W-Al compound WAl5 [R32], under uniaxial strain of +3.6% in the [1-100] direction | r²SCAN | lattice constant a 5.015 Å | lattice constant c 13.03 Å | density 5.724 g/cm³ | mean distance to the nearest neighbour 2.708 Å | shortest distance from W to its first shell of neighbours 2.707 Å | longest distance from W to its first shell of neighbours 2.934 Å; vs measured: unstrained WAl5 (δ, hexagonal, P63): density 5.71 g/cm³ (X-ray)
Ti-Au-Zn-Ga compound TiAuZnGa [Pmmm] | MS-B86bl | density of states within about 0.2 eV of the Fermi level 0.512 states/eV per atom | mean Fermi velocity 4.886 10⁵ m/s
silver indium oxide Ag2InO4 [I41/a] | LDA (remark: doubtful: it includes the strain energy of another functional's geometry) | formation energy -0.77 eV/atom
Ca-Au-Cu compound Ca2AuCu [P4/mmm] | HSE06 | lowest optical phonon at the zone centre (negative if imaginary) 33.62 cm⁻¹
lanthanum cobaltate (LaCoO3) [R-3c] | GGA-PBEsol | density of states within about 0.4 eV of the Fermi level 0.683 states/eV per atom
V4Co4SiGe3 [P-43m], P = 4 GPa | revM11 | calculated smallest direct gap 6.396 eV
Ga4AlP3As2 [Imm2] | HSE06 | calculated band gap 1.96 eV
Nb3SeTe8 [C2/m], strained +3.38% in shear between [100] and [010] | r2SCAN+D3(BJ) | calculated band gap 0.00 eV
ordered In0.5Ga0.5Se [P3m1], P = 1 GPa | HSE06+D3 (remark: without LO-TO splitting) | highest zone-center phonon frequency 277 cm-1
Pd-In compound PdIn2 [I4/mcm] | GGA-PBEsol | density of states within about 0.4 eV of the Fermi level 0.391 states/eV per atom | Drude plasma energy (mean over directions) 6.488 eV | Drude plasma energy (in the basal plane) 6.885 eV | Drude plasma energy (along c) 5.611 eV | resistivity times mean free path, ρλ (mean over directions) 11.28 10⁻¹⁶ Ω m² | resistivity times mean free path, ρλ (in the basal plane) 10.44 10⁻¹⁶ Ω m²
Ga3PAs2 [I-4m2], +2.4% (001) biaxial strain | GGA-PBEsol | energy relative to the unstrained cell 8.733 meV/atom | mean in-plane stress, positive in tension 2.694 GPa
Cu-Pd-Pt compound Cu8PdPt [P4/m], constrained to the Ir8PdPt lattice | r²SCAN | lowest optical phonon at the zone centre (negative if imaginary) 72.37 cm⁻¹